Q: What does DFT (r2SCAN) give for B$_7$NAs$_6$ [I$\bar{4}$m2]?
A: The E$_{form}$ is 0.01 eV per atom.

Task: estimate the MACE-MPA-0 (machine-learned potential) result for Zr$_4$In$_3$ [P6/mmm].
Answer: E$_{form}$ -0.21 eV per atom

Task: estimate the hybrid DFT (HSE06) result for La$_2$Pd$_2$PBiO$_2$ [P4mm].
Answer: E$_{form}$ -1.95 eV per atom

Q: What does DFT (LDA) give for ScIrSn [F$\bar{4}$3m]?
A: The E$_{form}$ is -0.72 eV per atom.

Q: What does DFT (r2SCAN) give for MgCd$_3$Pd$_6$Si$_2$ [R3m]?
A: The E$_{form}$ is -0.53 eV per atom.

Q: What does AM05 give for ScTiCo$_4$ [F$\bar{4}$3m] (remark: doubtful: it includes the strain energy of another functional's geometry)?
A: The E$_{form}$ is -0.30 eV per atom.

Q: What does r2SCAN+rVV10 give for TiWN [P31m]?
A: The E$_{form}$ is -0.99 eV per atom.

Q: What does DFT (r2SCAN) give for MoSnO$_4$ [P2$_1$3] (remark: doubtful: two programs disagree under PBEsol)?
A: The E$_{form}$ is -1.89 eV per atom.

Task: estimate the DFT (LDA) result for ScAgTe$_2$ [P3m1].
Answer: E$_{form}$ -0.73 eV per atom

Task: estimate the PBEsol+D3(BJ) result for InGaAl2P4 [Amm2, #38] (remark: doubtful: it includes the strain energy of another functional's geometry).
Answer: E$_{form}$ -0.36 eV per atom

Task: estimate the hybrid DFT (HSE06) result for ordered Cd$_{0.5}$Zn$_{0.5}$Te [P$\bar{4}$m2] (remark: doubtful: it includes the strain energy of another functional's geometry).
Answer: E$_{form}$ -0.59 eV per atom

Task: estimate the hybrid DFT (HSE06) result for Cd$_3$Zn$_3$S$_2$Te$_4$ [Cm].
Answer: E$_{form}$ -0.63 eV per atom

Task: estimate the TM result for AlHfTaO$_6$ [P4$_2$nm] (remark: doubtful: it includes the strain energy of another functional's geometry).
Answer: E$_{form}$ -3.17 eV per atom

Task: estimate the DFT (PBEsol) result for Ba2ScAgO4 [P4/mmm].
Answer: E$_{form}$ -2.58 eV per atom

Q: What does PET-OMat-S (machine-learned potential) give for Mg$_2$Ti$_3$Ag [P4/mmm]?
A: The E$_{form}$ is 0.21 eV per atom.

Task: estimate the PET-OMAD-S (machine-learned potential) result for TaHfWMo [F$\bar{4}$3m].
Answer: E$_{form}$ 0.00 eV per atom

Task: estimate the OFR2 result for BaCa3Al8 [P3m1].
Answer: E$_{form}$ -0.30 eV per atom

Task: estimate the DFT (r2SCAN) result for Ba$_2$CaAl$_2$As$_4$ [C2/m].
Answer: E$_{form}$ -1.17 eV per atom

Task: estimate the DFT (LDA) result for In$_3$PO$_7$ [R3m].
Answer: E$_{form}$ -1.98 eV per atom

Task: estimate the GAM result for Zn$_4$SSe$_2$Te [P$\bar{4}$m2].
Answer: E$_{form}$ -0.49 eV per atom

Task: estimate the DFT (LDA) result for MnSeF [P3m1] (remark: doubtful: it includes the strain energy of another functional's geometry).
Answer: E$_{form}$ -1.07 eV per atom

Task: estimate the DFT (PBEsol) result for ScTiCu$_4$Al$_2$ [P4/mmm].
Answer: E$_{form}$ -0.39 eV per atom

Task: estimate the DFT (LDA) result for Zn3Ag3Al2 [P-62m] (remark: doubtful: it includes the strain energy of another functional's geometry).
Answer: E$_{form}$ 0.06 eV per atom

Task: estimate the PET-OMat-S (machine-learned potential) result for ZrRuGa [Imma].
Answer: E$_{form}$ -0.51 eV per atom